Calculations on N on Si's site next to Sn on Si's site in diamond cubic Si (space group Fd-3m) (charge 0, C3v symmetry) with HSE06 at r2SCAN's lattice yield a mean distance from N to 3 Si neighbours (for the defect's N, 64-site cell, one k-point) of 1.884 Å.